Computed values

With DFT-PBEsol, we obtain for zinc blende AlN with Zn on 8.33% of the cation sites and O on 8.33% of the anion sites (stress-free, one quasi-random Al44Zn4N44O4 cell) (remark: not checked against measurements) an energy relative to the wurtzite phase of 33.0 meV per formula unit.